First-principles data

Within LDA, a 2D form of HfSTe (bilayer, parallel stacking, Te over S) is found to have a density of states within about 0.2 eV of the Fermi level of 0.258 states/eV per atom and a binding energy of the two layers of 0.100 J/m².

A 2D form of TaS₂ (double layer, interlayer rotation 180°, S–S eclipsed across the interface) was studied in rev-vdW-DF2, where its density of states within about 0.2 eV of the Fermi level equals 0.514 states/eV per atom and its binding energy of the two layers equals 0.279 J/m².

Within r²SCAN+D3(BJ), a 2D form of Ti₂Te₂P (double layer, interlayer rotation 180°, Te–Te eclipsed across the interface) is found to have a density of states within about 0.2 eV of the Fermi level of 0.397 states/eV per atom and a binding energy of the two layers of 0.303 J/m².

Within LDA, a 2D form of YInCl₂ (bilayer, 0° twist, Cl atop Cl) is found to have a density of states within about 0.2 eV of the Fermi level of 0.973 states/eV per atom and a binding energy of the two layers of 0.116 J/m².

Within LDA, a sheet of TiSe2 (two layers, parallel, Se over a deeper Se) is found to have a density of states within about 0.2 eV of the Fermi level of 0.303 states/eV per atom.

Within PW91, a sheet of VTe2 (two layers, parallel, Te over V) is found to have a density of states within about 0.2 eV of the Fermi level of 0.576 states/eV per atom, a spin polarisation near the Fermi level of 4.93 % and a largest spin moment on one atom of 1.163 μB.

A 2D form of VS₂ (two stacked monolayers, same orientation, sulfur over hollow sites) was studied in PBE+D3(BJ), where its density of states within about 0.2 eV of the Fermi level equals 0.396 states/eV per atom, its spin polarisation near the Fermi level equals -27.37 %, its largest spin moment on one atom equals 0.817 μB and its binding energy of the two layers equals 0.560 J/m².

A 2D form of Ce₂TeI₂ (bilayer, parallel stacking, I over Ce) was studied in PBE+D3(BJ), where its density of states within about 0.2 eV of the Fermi level equals 2.598 states/eV per atom, its spin polarisation near the Fermi level equals 80.93 %, its largest spin moment on one atom equals 1.036 μB and its binding energy of the two layers equals 0.261 J/m².

Within LDA, a sheet of VSSe (remark: doubtful) is found to have a density of states within about 0.2 eV of the Fermi level of 0.889 states/eV per atom.

A 2D form of CrPI (two stacked monolayers, same orientation, phosphorus over hollow sites) was studied in rSCAN, where its density of states within about 0.2 eV of the Fermi level equals 0.494 states/eV per atom, its spin polarisation near the Fermi level equals 99.88 % and its largest spin moment on one atom equals 2.633 μB.

Within r²SCAN+rVV10, a 2D form of NbS₂ (bilayer, one layer rotated by 180°, S at the hollow site) is found to have a density of states within about 0.2 eV of the Fermi level of 0.860 states/eV per atom and a binding energy of the two layers of 0.363 J/m².

Within LDA, a 2D form of PtTe (double layer, interlayer rotation 180°, Te–Te eclipsed across the interface) is found to have a density of states within about 0.2 eV of the Fermi level of 0.478 states/eV per atom and a binding energy of the two layers of 0.441 J/m².

Within vdW-DF, a 2D form of VTeSe (bilayer, one layer rotated by 180°, Se at the hollow site) (remark: doubtful) is found to have a density of states within about 0.2 eV of the Fermi level of 0.282 states/eV per atom and a spin polarisation near the Fermi level of -37.70 %.

A 2D form of TaSe₂ (bilayer, 0° twist, Se atop Se) was studied in LDA (VWN), where its density of states within about 0.2 eV of the Fermi level equals 0.819 states/eV per atom.

Within PBE, a 2D form of B₂S₂Te is found to have a density of states within about 0.2 eV of the Fermi level of 0.328 states/eV per atom.

A 2D form of B₂CTe (bilayer, parallel stacking, B over Te) was studied in PBEsol, where its density of states within about 0.2 eV of the Fermi level equals 0.247 states/eV per atom.